At the HISS level, a-Al2O3/a-InGaZnO4 interface with a nearby oxygen vacancy (2.5 Å into the amorphous InGaZnO4 from interface 2) (remark: one site in one model; the glass itself may hold the carrier; the defect moves or rebonds away from this site; a lower state of another sort isn't counted; a lower structure may be missing; the same calculation in HSE06 missed its lab check) shows a (+2/0) charge transition level above the VBM of amorphous InGaZnO4 of 3.48 eV.
At the HISS level, substitutional In on an Si site near the amorphous SiO2/amorphous InGaZnO4 interface (2.1 Å into the amorphous SiO2 from interface 1, at a site bonded to 4 O) (remark: one site in one model; a metastable level in HSE06; includes a wider rearrangement of the stack; involves a charge at which the stack's own anions bond to each other; not converged with the cell's size; its depth differs with its charge; the same calculation in HSE06 missed its lab check) shows a (+1/0) charge transition level above the VBM of amorphous InGaZnO4 of 1.69 eV.
According to r2SCAN meta-GGA, V_O + H near the interface of a-HfO2 on a-InGaZnO4 (2.0 Å into the amorphous InGaZnO4 from interface 2) (remark: one site in one model; one charge is only metastable; the glass itself may hold the carrier; the passivant doesn't stay bonded at the defect; includes a wider rearrangement of the stack; its depth differs with its charge; the same calculation in HSE06 missed its lab check) has a (+3/+2) charge transition level above the VBM of amorphous InGaZnO4 of 2.47 eV and a (+3/+1) charge transition level above the VBM of amorphous InGaZnO4 of 1.90 eV.